Computed values

Calculations on the reaction HfCp(NMe2)3 → C11H22HfN3* + H* (by C-H scission; HfCp(NMe2)3 = (cyclopentadienyl)tris(dimethylamido)hafnium) at a full inhibitor layer of 3-hexyne (bound by hexyne → C6H9* + ½ H2; 3.2 per nm²) on bare (0001) face of ruthenium (1.57 nm² surface unit cell, gas-phase pressure of 10 Pa) with transition-state theory on rev-vdW-DF2//r2SCAN+rVV10 (remark: not checked against measurements; a product has no bond to the surface, and might desorb; assumes that the H is carried off; with estimated vibrations) yield a log10 of the net rate per site in s⁻¹, ignoring competing reactions (150 °C) of -20.3, a log10 of the net rate per site in s⁻¹, ignoring competing reactions (250 °C) of -17.8 and a log10 of the net rate per site in s⁻¹, ignoring competing reactions (350 °C) of -16.0.

With r2SCAN ΔSCF, we obtain for Zr on Si's site next to a vacancy of O in α-quartz SiO2 (P3221) (charge +2, atom: O with 1 Si at 1.62 Å and 1 Zr at 1.94 Å, 1.9 Å from the defect) (remark: such values missed their lab check; an unsure alignment) a core-level O 1s binding-energy shift (relative to the perfect crystal) of 0.36 eV and an initial-state part of the O 1s shift (relative to the perfect crystal) of 1.11 eV.

Calculations on a free-standing 0.64 nm thick (001) film of TiSi2 (Fddd) (with a the shortest axis and c the longest, 3 atomic layers, with 5.1 Cl atoms/nm² adsorbed in an ordered layer on the top face, 300 K, current along [1-10], by projection on atomic spheres) with r²SCAN yield a share of the ballistic conductance (on the adsorbed Cl) of 2.9 %, a share of the ballistic conductance (layer 1 from the top, Ti/Si) of 27.9 %, a share of the ballistic conductance (layer 2 from the top, Ti/Si) of 28.9 % and a share of the ballistic conductance (layer 3 from the top, Ti/Si) of 40.2 %.

With r²SCAN, we obtain for a B dopant on a Sc site (BSc) in C-type Sc2O3 (Wyckoff position 24d, coordinated by 6 O at an average distance of 2.12 Å) a unpaired electrons (charge +4) of 0.0, a unpaired electrons (charge +3) of 1, a unpaired electrons (charge +1) of 1, a unpaired electrons (charge 0) of 0.0, a unpaired electrons (charge -2) of 0.0 and a local moment on the B atom (charge +3, in its PAW sphere) of -0.01 μB.

Calculations on Zr2Cd (I4/mmm, No. 139) (geometry optimized at the r²SCAN level) with r2SCAN + SOC + Boltzmann transport with a constant mean free path (remark: the same calculation in r2SCAN missed its lab check) yield an apparent carrier density from the size of the mean Hall coefficient at 295 K of 2.19 ×10²² cm⁻³ and a Hall mobility at 295 K per nm of mean free path of 2.19 cm²/(V s).

Calculations on interstitial Mn in 4H-SiC (P63mc) (4H polytype, charge +1, no free-carrier scattering, averaged over directions) with r2SCAN + T-matrix and Boltzmann transport (remark: this method missed its lab check on dopants that give free carriers; the defect's scattering is probably a little low) yield a lattice thermal conductivity at 300 K (1e17 defects/cm³) of 428 W/(m K), a lattice thermal conductivity at 300 K (1e18 defects/cm³) of 422 W/(m K), a lattice thermal conductivity at 300 K (1e19 defects/cm³) of 372 W/(m K), a lattice thermal conductivity at 300 K (1e20 defects/cm³) of 218 W/(m K) and a lattice thermal conductivity at 300 K (1e21 defects/cm³) of 86.8 W/(m K).

With r²SCAN, we obtain for a complex of an Al dopant on a Hf site and interstitial H (Al_Hf–H_i) in monoclinic HfO2 (charge 0, atom: O with 1 H at 0.98 Å, 1 Al at 2.18 Å and 2 Hf at 2.26 to 2.28 Å, 1.0 Å from the defect) a Bader charge of O (ground state) of -1.40 e and a change in the Bader charge of O (from the perfect crystal) of -0.11 e.

Calculations on interstitial Ta (Ta_i) in rhombohedral LiNbO3 (R3c, No. 161) with r2SCAN with HSE06 band edges (remark: a lower state may be missing; a further charge may be stable) yield a lowest stable charge of 2 e.

With ωB97M-V//r2SCAN+rVV10, we obtain for the reaction H* + H* → H2(g) (recombinative desorption; both atoms leave one Si atom) with both atoms from the first of two neighbouring top atoms that aren't dimerised (SiH-H and SiH-H) on hydrogen-terminated Si(001)-2×1 surface, in-plane strain +3.0% (positive = tensile) (surface supercell of 2.51 nm²) (remark: not checked against measurements) a reaction energy (to the separated products) of 1.97 eV and a reaction energy (to the adsorbed products, before desorption) of 2.04 eV.

With DD-RSH-CAM, we obtain for Sb on Sr's site in cubic SrTiO3 (Pm-3m) a transition level above valence band (+3/+1) of 1.85 eV and a transition level below conduction band (+3/+1) of 2.42 eV.

With DFT-LDA, we obtain for an anatase cell of 12 TiO2 units in which dysprosium replaces 2 of the titanium atoms and 1 oxygen atom is missing (stress-free, lowest-energy arrangement identified) (remark: the same calculation in r2SCAN+rVV10 missed its lab check; the rutile cell is partly reconstructed; the rutile cell can't hold a distortion that may lower it; the anatase cell is partly reconstructed; these methods wrongly put other TiO2 phases below rutile) an energy relative to the rutile phase of -71.8 meV per formula unit.

With r2SCAN + Boltzmann transport with a constant relaxation time, we obtain for SrHg3 (P63/mmc, No. 194) (geometry optimized at the r²SCAN level) (remark: this method missed its lab check on Hall coefficients for a constant mean free path; a component's sign depends on the scattering that is assumed) an ordinary weak-field Hall coefficient at 295 K (negative if electron-like) (field along a) of -2.88 ×10⁻¹⁰ m³/C, an ordinary weak-field Hall coefficient at 295 K (negative if electron-like) (field along c) of -0.101 ×10⁻¹⁰ m³/C and an ordinary weak-field Hall coefficient at 295 K (negative if electron-like) (averaged over directions) of -1.95 ×10⁻¹⁰ m³/C.